Simulation summary

aluminum tantalum niobium oxide (Al₂TaNbO₈) (Cm) was studied in PBE (remark: doubtful: the cell and its end members may not have kept one structure), where its formation energy referenced to the Cmc21 phases of AlTaO₄ and AlNbO₄ equals 1.480 meV atom⁻¹.